compound	system	theory	remark	O 1s initial-state shift vs. the substrate line [eV]
α-cristobalite SiO₂(101) surface with 4.9 single silanol groups per nm²	O atom (in ClHOSb; bonded to H and Sb; accepting an H bond from O, donating an H bond to O) of the adsorbed product of the step O-SbCl2* + H2O → O-SbCl(OH)* + HCl (earlier: SbCl3 binds at O-H and loses Cl as HCl), coverage 0.61 per nm²	r2SCAN ΔSCF on r2SCAN+rVV10 geometries	its lab check passed, but had no case like this; the product may have lower forms	0.21